* La₂FeAlO₆ in No. 148: PET-OMat-S (machine-learned potential) (remark: without LO-TO splitting) ω_max(Γ) 600 cm^-1
* In2Ga6TeSe7 in P3m1, +3.6% shear strain between [1-100] and [0001]: PBE+D3(BJ) CBM effective mass 0.08 m_e